DFT results

1. HfO2 (Pca21), (100) surface, polar orthorhombic structure, axes b < c < a, 15.7 Å slab, cut between atomic planes 0.17 Å apart, with O outermost on both sides, reconstructed in a cell of 7.13 × 7.13 Å: r²SCAN (remark: may depend on the slab's thickness; not fully relaxed; may be a surface state) depth of the highest filled level below the vacuum level (the lower of its 2 distinct values) 7.60 eV, depth of the highest filled level below the vacuum level (the higher of its 2 distinct values) 7.68 eV
2. aluminum oxide (Al2O3) (R-3c), decohesion at a (01-12) layer of interstitial hydrogen atoms, corundum-type structure, 2.05 H per nm² or 1 per 2 primitive cells of the plane, neutral cell, cut between atomic planes 1.35 Å apart, with O outermost on both sides, with H on the relaxed surface after cleaving: r²SCAN (remark: may depend on the slab's thickness; may be a surface state) depth of the highest filled level below the vacuum level (of the face with H) 3.78 eV